Q: What does MACE-MPA-0 (machine-learned potential) give for ordered Mg0.25Cd0.25Zn0.5S in P3m1 (uniaxial strain ε = -3% along [0001])?
A: The strain energy per atom is 5.571 meV per atom and the σ_uniaxial (tensile > 0) is -2.582 GPa.

Q: What does MACE-MPA-0 (machine-learned potential) give for Pd6GeBi in R-3m (-1.5% (0001) biaxial strain)?
A: The strain energy per atom is 4.668 meV per atom and the direction-averaged in-plane stress σ_ip (positive for tension) is -2.943 GPa.

Task: estimate the GGA-PBE result for a nanosheet of Sb2SSeTe (strained +4.5% along both in-plane axes).
Answer: strain energy per atom 28.97 meV per atom and mean in-plane 2D stress (positive = tensile) 3.268 N/m

Task: estimate the EAM (force field) result for NiFe in P2/m (+0.75% shear, axes [100] and [010]).
Answer: strain energy per atom 0.476 meV per atom and shear stress 1.919 GPa

Q: What does PET-OMat-S (machine-learned potential) give for ordered Cd0.5Zn0.5S in R3m (+2.25% shear, axes [11-20] and [1-100])?
A: The strain energy per atom is 0.980 meV per atom and the shear stress is 0.599 GPa.

Q: What does PET-OMAD-S (machine-learned potential) give for Hg3SeTe2 in P3m1 (-2.4% uniaxial strain along [0001])?
A: The strain energy per atom is 2.688 meV per atom and the σ_uniaxial (tensile > 0) is -1.094 GPa.

Task: estimate the GGA-PBE result for 14H-SiC in P3m1 (+1.5% biaxial strain in (10-10), no Poisson relaxation).
Answer: strain energy per atom 7.892 meV per atom and direction-averaged in-plane stress σ_ip (positive for tension) 7.880 GPa

Q: What does PET-MAD-S 1.6 (machine-learned potential) give for Ta3WC4 in R-3m (uniaxial strain ε = -2% along [0001])?
A: The strain energy per atom is 3.732 meV per atom and the σ_uniaxial (tensile > 0) is -5.505 GPa.